* HfPtSe3Te (Cm), sheet, 1 layer: r2SCAN+D3(BJ) energy of cleavage 0.45 J/m²
* orthorhombic GaSBr (Pmn2₁, no. 31): HISS+SOC electron effective mass 0.35 m_0
* monoclinic InTaO₄, Hg-for-In substitution, 1 in 8: HSE06 calculated widest band gap in the vicinity of the Fermi level 3.657 eV, calculated energy separation between the highest filled and lowest empty states 1.030 eV, total spin moment per cell 1 μB, largest on-site spin moment 0.263 μB
* orthorhombic Ti₄Fe₃Ni (Pmmm, no. 47), Zr-for-Ti substitution (next to 8 Fe), 1 in 16: PBEsol energy of substitution 0.73 eV
* hexagonal Pt₂Si, Ge-for-Si substitution (site 1 of 2), 16.7% Ge: r²SCAN (remark: doubtful: the cells may differ in a second way, such as a distortion that only some of them made, so their differences needn't come from the stated change) density of states N(E) averaged over approximately EF ± 0.4 eV 0.197 states/eV per atom
* trigonal Zr₂N (P3̄m1, no. 164): PBEsol average volume per atom 16.0 Å³ per atom
* Nb2C (Pbcn), Cr substituting for Nb, 1 in 16: HISS density of states N(E) averaged over approximately EF ± 0.4 eV 0.276 states/eV per atom
* orthorhombic MgB₄ (Pnma, no. 62), N-for-B substitution (4-fold site), 1 in 32: HSE06 calculated widest band gap in the vicinity of the Fermi level 0.815 eV, calculated energy separation between the highest filled and lowest empty states 0.815 eV
* MoRh4Pt4 (I4/mmm), (100) surface, 8.2 Å film: r²SCAN vacuum work function 5.17 eV
* tetragonal Cu₂NiAlTe₄ (I4̄2m, no. 121): PET-OMat-S (machine-learned potential) θD from the mean sound velocity 133.3 K
* rhombohedral YScO₃(101̄1) surface (R3̄, no. 148), 13.6 Å film: r2SCAN+D3(BJ)-ATM electron affinity (EA) 1.18 eV
* orthorhombic Hg₄ZnSe₄Te(010) surface (Imm2, no. 44), 8.7 Å film: PBEsol+D3(BJ) valence band maximum below the vacuum level 5.19 eV
* tetragonal Ni₂AuIn₂ (P4/mbm, no. 127): AM05 density of states N(E) averaged over approximately EF ± 0.2 eV 0.536 states/eV per atom
* tetragonal BaMgLaRuO₆ (I4̄, no. 82): r²SCAN (remark: not the ground state) largest on-site spin moment 1.742 μB
* tetragonal ordered Ta₀.₂₅Nb₀.₇₅Ru(110) surface (P4/mmm, no. 123), 8.6 Å film: PBEsol surface energy per unit area 2.57 J/m²
* rhombohedral Mg₃ZrCu₄ (R3̄m, no. 166), Sc-for-Zr substitution, 1 in 4: PET-MAD-S 1.6 (machine-learned potential) energy of substitution -0.25 eV
* triclinic K₆CuSi₂O₈ (P1̄, no. 2), P-for-O substitution (site 4 of 4), 1 in 16: PBEsol (remark: doubtful) calculated widest band gap in the vicinity of the Fermi level 1.287 eV
* orthorhombic HfTaSi (Ima2, no. 46): r²SCAN θD from the mean sound velocity 410.5 K
* Ca2AgIn (Fm-3m): mBEEF density of states N(E) averaged over approximately EF ± 0.4 eV 0.600 states/eV per atom
* TiV (P4/nmm): PBEsol average volume per atom 14.8 Å³ per atom
* tetragonal AgCd₂AlS₄(100) surface (I4̄2m, no. 121), 8.6 Å film: HSE06 average nearest-neighbor distance 2.320 Å, slab thickness between the outermost nuclei 8.876 Å, shortest nearest-neighbor distance 2.194 Å
* trigonal SrPtPoO₆ (P312, no. 149): r²SCAN (remark: doubtful) hole effective mass (harmonic mean over directions) 1.796 m_0
* metacinnabar (HgS), Ag-for-Hg substitution, 1 in 27: PBEsol (remark: doubtful) total spin moment per cell 0.276 μB, largest on-site spin moment 0.027 μB
* cubic TaNiAgAl (F4̄3m, no. 216), Mn-for-Ni substitution, 1 in 8: MS2 density of states N(E) averaged over approximately EF ± 0.4 eV 0.453 states/eV per atom, degree of spin polarisation around EF -1.11 %, total spin moment per cell 1.072 μB, largest on-site spin moment 1.237 μB